DFT (PBE) gives In substituting for Bi in Sr4Bi3 (I-43d) (16.7% In) a near-Fermi-level density of states (DOS, window half-width ≈ 0.4 eV) of 0.534 states/eV per atom. DFT (r2SCAN) predicts that a neutral Si vacancy (next to 2 Pt, 2 Si, 2 Ti and 3 Zr) in Zr2TiPtSi4 (Pm) (32-atom cell) has an average outward displacement of the defect's nearest neighbors of -0.056 Å and a maximum host-atom displacement Δr_max of 0.174 Å. DFT (r2SCAN) predicts that As incorporated on the Te sublattice (site 3 of 5) in monoclinic Mg2BeCd2Te5 (Cm, #8) (1 in 15) has a lattice constant a of 7.662 Å, a length of lattice vector b of 4.433 Å, a lattice constant c of 18.72 Å, a ⟨d_NN⟩ (dopant site, 4-fold coordination) of 2.540 Å and a relative change in mean atomic volume of -1.861 %. DFT (r2SCAN) predicts that orthorhombic Fe3CoPdNi (Amm2, #38) has a near-Fermi-level density of states (DOS, window half-width ≈ 0.2 eV) of 0.801 states/eV per atom, a spin polarization near E_F of -65.82 % and a largest single-site spin moment (m_max) of 3.054 Bohr magnetons. MEAM (force field) gives orthorhombic Fe4Co6MnNi5 (Fmmm, #69) a θ_D from the mean sound velocity of 457.2 K. DFT-LDA predicts that a MoPt2-type VPt2(010) slab (Immm, #71) (7.6 Å film) has a work function of 5.12 eV. DFT (PBE) predicts that neutral Si on the Ti site in triclinic TiSiN2O (P1, #1) (30-atom cell, from the pure elements) (remark: doubtful: it includes the strain energy of another functional's geometry) has a defect formation enthalpy ΔH_f of 0.47 eV. PBE+D3(BJ) predicts that a tetragonal CaZn2Ge2(100) slab (P4/nmm, #129) (8.5 Å film) has a work function of 3.88 eV.